PBEsol + harmonic transition-state theory on rescaled r2SCAN geometries and vibrations run on molybdenum hemicarbide (space group Pbcn), F_i diffusion, along [001], the fastest diffusion direction (remark: not checked against measurements) finished: log₁₀ D (D in m²/s) at 100 °C = -11.3, log₁₀ D (D in m²/s) at 400 °C = -9.4, log₁₀ D (D in m²/s) at 800 °C = -8.6, diffusion activation energy Q (from the slope of the Arrhenius plot at 400 °C) = 0.30 eV, base-10 logarithm of the Arrhenius prefactor for diffusion in m²/s at 400 °C = -7.2
DD-r2SCAN run on zinc-blende gallium(III) antimonide (space group F-43m), Sb vacancy (V_Sb), overall spin moment 1 μB when the defect charge is 0, 0 μB when it is -1 (remark: one charge is never the lowest (negative U); the same atoms are lower as another defect) finished: generalized coordinate change ΔQ, charge states 0/-1 = 17.80 amu^½ Å, maximum displacement of any atom between the q = 0 and q = -1 geometries = 1.10 Å
r2SCAN+rVV10//rev-vdW-DF2 run on reaction Ir(hfac)(CO)2(g) + 5/4 N2H4(g) → Ir(s) + CF3CHO(g) + 2 HCN(g) + 3 CO(g) + 1/4 N2(g) + 3 HF(g), hfac: hexafluoroacetylacetonate (remark: this method missed its lab check, putting depositions too far uphill) finished: ΔE_rxn (electronic) = 3.97 eV, reaction free energy at 200 °C with each gas at 1 bar = -1.93 eV, reaction free energy at 300 °C with each gas at 1 bar = -3.03 eV, reaction free energy at 400 °C with each gas at 1 bar = -4.12 eV
HISS run on Si vacancy near the pseudomorphic Si/Si0.75Ge0.25(001) interface, 7.4 Å into the Si from interface 1, at a site bonded to 4 Si (remark: one site in one model; one charge is only metastable; the same calculation in HSE06 missed its lab check) finished: defect transition level (+2/+1) above EV of Si0.75Ge0.25 = -0.08 eV, defect transition level (-1/-2) above EV of Si0.75Ge0.25 = 1.11 eV
ωB97M-V//ωB97X-D3(BJ) run on Rh(hfac)(CO)2 + H2O → RhH(hfac)(OH)(CO)2 (gas phase, oxidative addition), hfac: hexafluoroacetylacetonate finished: Eckart tunneling correction factor for the highest transition state at 100 °C = 2.9, Eckart tunneling correction factor for the highest transition state at 200 °C = 1.8, Eckart tunneling correction factor for the highest transition state at 300 °C = 1.5, Eckart tunneling correction factor for the highest transition state at 400 °C = 1.3
PBEsol on HSE06 geometries run on rutile GeO2 (space group P42/mnm), Ga on Ge's site next to a vacancy of O, charge 0, spin 1/2, about Cs symmetry, nucleus: Ge with 5 O at 1.79 to 1.85 Å, 3.63 Å from the atom with the most spin (remark: this charge is never the stable one) finished: ⁷³Ge quadrupolar coupling constant = -21.0 MHz, Voronoi spin population of the atom = 0.062 electrons
RPBE run on F diffusion along the Σ5 (210)[001] symmetric tilt grain boundary in fcc Rh (remark: the same calculation in r2SCAN missed its lab check) finished: relative energy of substitutional F, referenced to the most stable F state there = 0.00 eV, excess energy of F on an interstitial site over the most favorable F configuration there = 0.06 eV
PBEsol run on anatase titania (space group I41/amd), Ru at an interstitial site (Ru_i), in the lowest-energy configuration along its migration path (remark: not checked against measurements) finished: ΔV_rel (q = +2, EF = EV) = 12.6 Å3, relaxation volume for q = +2, EF at the CBM = 10.2 Å3
optB88-vdW//rev-vdW-DF2 run on ScCp2Cl adsorbed on Al/Sc-terminated Al3Sc(111) precovered with 3.4 CH3CH(CH2)CH3 per nm², in-plane cell area 2.03 nm² (remark: the same calculation in rev-vdW-DF2 missed its lab check on clean surfaces; it binds differently on the clean surface) finished: adsorption energy relative to that on the clean surface (positive = destabilized) = 0.72 eV
HSE06 run on c-elemental silicon, Sn–Te defect pair (Sn_Si–Te_Si), charge +1, spin 1/2, about C3v symmetry, nucleus: Si with 4 Si at 2.35 to 2.36 Å, 3.62 Å from the atom with the most spin, mean of 6 alike (remark: probably depends on the cell's size; the isotropic part lacks core polarization) finished: smallest-magnitude principal value of the ²⁹Si hyperfine tensor = -8.85 MHz, middle principal silicon-29 HFC value by magnitude = -9.61 MHz, largest-magnitude principal value of the ²⁹Si hyperfine tensor = -10.6 MHz
r2SCAN+rVV10 run on bare Ge(100), with buckled dimers (p(2×2)), surface Ge atom (bonded to 3 Ge, and to Ru of the adsorbate; 0.3 Å below the adsorbate-free surface's top heavy atom) beside intact adsorbed RuCp2, coverage 0.78 per nm² (remark: partly dissociated, with a bond stretched by over 18%) finished: Ge-Ge bond length (min) = 2.44 Å, longest Ge–Ge bond length = 2.47 Å, distance from surface Ge to the bonded Ru atom of the adsorbate = 2.51 Å
transition-state theory on r2SCAN+rVV10 run on WO3 glass, reaction W-O + HCl → W-Cl + H-O of one molecule with one W-O bond, one bond chosen as representative, 1.93 Å long, coordination 6 O at the attacked W and 2 W at the leaving O, angle at that O 109° (remark: not checked against measurements; a learned potential made the glass; its cells are open ones, with large voids; the attacked bond doesn't fully break; no tunnelling or back reaction) finished: log10 prefactor (s⁻¹, incl. ZPE term, 25 °C) = 12.3, log10 prefactor (s⁻¹, incl. ZPE term, 400 °C) = 11.8, log10 prefactor (s⁻¹, incl. ZPE term, 900 °C) = 11.7
HSE06 run on Ga3AlP4 (space group P-43m), substitutional Ba impurity at the Ga site (Ba_Ga), alloy with an ordered atomic arrangement (remark: not checked against measurements) finished: max. stable charge state q = 1 e, lowest stable defect charge state = -1 e
DD-PBE0 on HSE06 geometries run on zinc-blende gallium(III) arsenide (space group F-43m), W at an interstitial site (W_i), charge +2, spin 1, about C3v symmetry, nucleus: W with 4 Ga at 2.56 to 2.69 Å and 6 As at 2.78 to 2.85 Å, part of the defect and with the most spin (remark: transition-metal guests' couplings missed their lab check; the orbital term is left out, and may be large; the isotropic part lacks core polarization) finished: dipolar hyperfine constant T(¹⁸³W) (A∥ = A_iso + 2T) = -9.81 MHz
PBE0-D3(BJ)/SMD//B3LYP-D4 run on Ge–Se bond oxidation in GeH2(OH)-SeGeH3 (GeSe cluster model) by aqueous H2O2, 3 further explicit waters, etchant at 1 mol/L, a second alternative to the lowest path found, multistep oxidation (remark: this method missed its lab check) finished: ΔG‡ at 25 °C (maximum rise in G from the reactants or any prior minimum) = 125.6 kJ/mol
PBEsol on rescaled r2SCAN geometries run on molybdenum monophosphide (space group P-6m2), unsupported (11-20) film with a thickness of 0.65 nm, made, 4 atomic layers thick, top surface covered by an ordered hydrogen overlayer at 5.6 atoms nm⁻² (remark: functionals differ widely on its moments) finished: DOS(EF) normalised by the number of atoms in the conductor = 0.792 states/(eV atom)
r2SCAN run on ZnTe (space group F-43m), Al on Zn's site next to interstitial H, charge 0, C3v symmetry, atom: the defect's H, with 1 Al as neighbours finished: on-site IFC along the stiffest principal axis (rest of the lattice fixed) = 11.5 eV/Å², middle eigenvalue of the on-site force-constant matrix with all other atoms held fixed = 1.89 eV/Å², on-site force constant along the softest direction (all other atoms fixed) = 1.89 eV/Å², harmonic ZPE(H) − ZPE(D) = 57 meV
PBEsol run on titanium disilicide (space group Fddd), randomly distributed substitutional Re on Ti sites, 36% of Ti sites, equivalent to 11.9 per 100 total lattice sites finished: atomic RMSD from ideal lattice sites = 0.04 Å, greatest principal strain in any simulation cell with respect to the perfect crystal of equal volume, uncertain by ≤2 points = 1.8 %
HISS run on C on N's site with added H near the interface of Si3N4 on the polar faces of GaN, interface 1 (Si3N4 on Ga-polar GaN(0001)), 3.9 Å into the GaN (remark: one site in one model; shallow levels aren't counted) finished: stable charge state q for EF anywhere in the GaN band gap = 0.00 e
r2SCAN+rVV10 run on bilayer of GaSe-type GaInS2 (S-Ga-In-S from the bottom) on SnS2 with its upper layer shifted 5/12 of the cell's long diagonal from AbC CbbC stacking, A/B/C positions listed from the lowest plane, anions capitalized, commensurate cell from straining to a common lattice, AbC AccA is at 1/3 (remark: not checked against measurements) finished: energy relative to AbC AccA stacking = 9.05 meV per unit cell, vertical distance between the nearest atomic planes of adjacent layers = 3.171 Å, electrostatic potential difference (vacuum above minus vacuum below) = -396.4 mV
r2SCAN+rVV10 run on MFM capacitor at 0 V (ferroelectric: Pca21 Hf0.5Zr0.5O2 (111), both electrodes: Ir (111)), 6 cation planes thick, ordered alloy, fcc Ir strained to fit the film, abrupt single-domain model, polarization counted from cubic fluorite, polarized from bottom to top, with one O vacancy just under cation plane 2 from the bottom (by its place in the cubic fluorite), on a site that is fourfold in the bulk, one per 45 Å², neutral cell (remark: not checked against measurements) finished: nearest Zr-to-vacancy distance (relaxed) = 2.28 Å, nearest O-to-vacancy distance (relaxed) = 1.82 Å, nearest Hf-to-vacancy distance (relaxed) = 2.06 Å
HSE06-D3(BJ)//r2SCAN+rVV10 run on α-cristobalite SiO2(101) with 4.9 single silanols per nm², etch step (*O)ZrF3 + HCl(g) → *OH + ZrClF3(g) (HCl breaking the last Zr-O back bond; once the site has reacted with 2 HF; Zr in place of the reacting Si atom; the site also has a dative bond to *OH), 1.63 nm² cell (remark: r2SCAN+rVV10 missed its lab check on barriers) finished: Ea (from the adsorbed state) = 0.40 eV, relative TS energy (separated reactants = 0) = 0.12 eV, reverse barrier from the adsorbed products = 0.41 eV, effective activation energy Ea,eff (largest rise from any state to any subsequent state, desorption included) = 1.40 eV
DD-PBE0 on HSE06 geometries run on monoclinic hafnium dioxide (space group P21/c), Sc–H defect pair (Sc_Hf–H_i), charge -1, spin 1/2, about C1 symmetry, nucleus: Hf with 7 O at 2.04 to 2.24 Å, 3.38 Å from the atom with the most spin (remark: hardly checked against measurements for such a metal; this charge is never the stable one; the orbital term is left out, and may be large; the isotropic part lacks core polarization) finished: ¹⁷⁷Hf Fermi contact hyperfine interaction = 24.1 MHz, ¹⁷⁷Hf anisotropic hyperfine parameter b (A∥ = a + 2b) = -0.97 MHz
ωB97M-V/SMD//B3LYP-D4 with no outer waters run on aqueous conversion of [Au(C2H3O2)2(H2O)2]⁺ (square planar, singlet, ligand bound by 2 carboxyl O) to [Au(C2H3O2)(C2H4O2)(OH)(H2O)]⁺ (square planar, singlet, ligand bound by 2 carboxyl O, protonated at carboxyl O), balanced by liquid water; ligand, in any protonation state: acetate (remark: not checked against measurements) finished: ΔG° at 25 °C = 14.2 kJ/mol